| Compound | Space group | System | Method | Remark | Result |
|---|---|---|---|---|---|
| baddeleyite-type HfO$_2$ | - | Ba-H pair ($\mathrm{Ba_{Hf}}$–$\mathrm{H_{i}}$), charge 0, spin 1/2, about C1 symmetry, nucleus: O with 3 Hf at 2.05 to 2.12 Å, 2.65 Å from the atom with the most spin | HSE | this charge is never the stable one | isotropic hyperfine interaction with the oxygen-17 nucleus -6.60 MHz; anisotropic ¹⁷O hyperfine coupling constant b (A∥ = a + 2b) -4.31 MHz; oxygen-17 quadrupole coupling constant (QCC) -0.72 MHz; nuclear quadrupole coupling asymmetry η 0.79; atomic spin population (Voronoi partitioning) 0.024 electrons; integrated s spin density inside the atomic PAW sphere 0.001 electrons |
| β-Ga$_2$O$_3$ | No. 12 | Be-Fe pair (BeGa–FeGa), charge -1, spin 5/2, on the Ga site with 4 O at a mean 1.84 Å and the Ga site with 6 O at a mean 2.00 Å, about C1 symmetry, nucleus: O with 3 Ga at 1.86 to 2.08 Å and 1 Fe at 2.07 Å, 2.07 Å from the atom with the most spin | PBEsol on HSE06 geometries | - | isotropic hyperfine interaction with the oxygen-17 nucleus -10.2 MHz; anisotropic ¹⁷O hyperfine coupling constant b (A∥ = a + 2b) -2.89 MHz; oxygen-17 quadrupole coupling constant (QCC) -2.55 MHz; atomic spin population (Voronoi partitioning) 0.097 electrons |
| ZrHfO$_4$ | No. 7 | substitutional Mn on the Hf site (MnHf), polar orthorhombic phase, Hf and Zr in alternate (001) planes, charge -2, spin 5/2, about C1 symmetry, nucleus: O with 2 Zr at 2.11 to 2.19 Å, 1 Mn at 2.17 Å and 1 Hf at 2.18 Å, 2.17 Å from the atom with the most spin | HSE | - | isotropic hyperfine interaction with the oxygen-17 nucleus -6.16 MHz; anisotropic ¹⁷O hyperfine coupling constant b (A∥ = a + 2b) -1.00 MHz; oxygen-17 quadrupole coupling constant (QCC) -1.10 MHz; nuclear quadrupole coupling asymmetry η 0.43; atomic spin population (Voronoi partitioning) 0.039 electrons; integrated s spin density inside the atomic PAW sphere 0.003 electrons |
| alpha-quartz SiO$_2$ | - | substitutional Cd on the Si site (CdSi), charge +1, spin 3/2, about C1 symmetry, nucleus: O with 1 Si at 1.67 Å, with the most spin | DD-PBE0 on HSE06 geometries | a lower, rearranged state exists | isotropic hyperfine interaction with the oxygen-17 nucleus -25.6 MHz; anisotropic ¹⁷O hyperfine coupling constant b (A∥ = a + 2b) -44.8 MHz; oxygen-17 quadrupole coupling constant (QCC) -15.3 MHz; atomic spin population (Voronoi partitioning) 0.960 electrons |
| alpha-Al2O3 | R-3c | La on Al's site next to Y on Al's site, charge +2, spin 1, about C1 symmetry, nucleus: O with 3 Al at 1.87 to 2.01 Å and 1 O at 2.11 Å, with the most spin | DD-PBE0 on HSE06 geometries | - | isotropic hyperfine interaction with the oxygen-17 nucleus -32.1 MHz; anisotropic ¹⁷O hyperfine coupling constant b (A∥ = a + 2b) -50.2 MHz; oxygen-17 quadrupole coupling constant (QCC) -10.4 MHz; atomic spin population (Voronoi partitioning) 0.615 electrons |
| monoclinic ZrO$_2$ | No. 14 | Ti-O pair ($\mathrm{Ti_{Zr}}$–$\mathrm{O_{i}}$), charge +1, spin 1/2, about C1 symmetry, nucleus: O with 3 Zr at 2.05 to 2.15 Å and 1 O at 2.36 Å, 2.36 Å from the atom with the most spin | r²SCAN on HSE06 geometries | in a test radical the isotropic part was over 25% off the all-electron value | isotropic hyperfine interaction with the oxygen-17 nucleus -22.8 MHz; anisotropic ¹⁷O hyperfine coupling constant b (A∥ = a + 2b) -15.3 MHz |
| B1 MgO | - | Ti-H pair ($\mathrm{Ti_{Mg}}$–$\mathrm{H_{i}}$), charge 0, spin 1/2, about Cs symmetry, nucleus: O with 5 Mg at 2.11 to 2.14 Å and 1 Ti at 2.15 Å, 2.15 Å from the atom with the most spin, mean of 2 alike | PBEsol on HSE06 geometries | - | isotropic hyperfine interaction with the oxygen-17 nucleus 1.76 MHz; anisotropic ¹⁷O hyperfine coupling constant b (A∥ = a + 2b) -1.73 MHz; oxygen-17 quadrupole coupling constant (QCC) -0.65 MHz; atomic spin population (Voronoi partitioning) 0.013 electrons |
| rutile TiO$_2$ | No. 136 | substitutional Os on the Ti site (OsTi), charge +3, spin 1/2, about D2h symmetry, nucleus: O with 1 Os at 1.84 Å and 2 Ti at 2.14 to 2.15 Å, 1.84 Å from the atom with the most spin, mean of 2 alike | DD-PBE0 on HSE06 geometries | - | isotropic hyperfine interaction with the oxygen-17 nucleus 1.03 MHz; anisotropic ¹⁷O hyperfine coupling constant b (A∥ = a + 2b) 1.83 MHz; oxygen-17 quadrupole coupling constant (QCC) -1.82 MHz; atomic spin population (Voronoi partitioning) -0.016 electrons |